First-principles data

| Crystal | Space group | Theory | Calculated density [g/cm³] | Atomisation energy per atom [eV per atom] |
|---|---|---|---|---|
| SiB2CS2 | R3m | r²SCAN+rVV10 | 2.75 | 5.63 |